{"compound": "monoclinic Fe3TeO8", "space_group": "P2, #3", "method": "r²SCAN+U", "net magnetic moment μ [μB/atom]": 0.3}
{"compound": "trigonal Mn31Si12", "space_group": "P321, #150", "method": "r²SCAN", "net magnetic moment μ [μB/atom]": 0.1}
{"compound": "trigonal AuBa6As", "space_group": "P-31c, #163", "method": "r²SCAN", "net magnetic moment μ [μB/atom]": 0.0}
{"compound": "LaMgCoGe2", "space_group": "I-4m2", "method": "r²SCAN", "net magnetic moment μ [μB/atom]": 0.0}
{"compound": "triclinic Mn3Li2O7", "space_group": "P-1, #2", "method": "r²SCAN+U", "net magnetic moment μ [μB/atom]": 0.8}
{"compound": "Rh2PdPt6", "space_group": "C2/m", "method": "r²SCAN", "net magnetic moment μ [μB/atom]": 0.0}
{"compound": "orthorhombic Ir2Y3Si2", "space_group": "Pbcm, #57", "method": "r²SCAN", "net magnetic moment μ [μB/atom]": 0.1}
{"compound": "tetragonal V2EuPoO8", "space_group": "I-4m2, #119", "method": "r²SCAN", "net magnetic moment μ [μB/atom]": 0.6}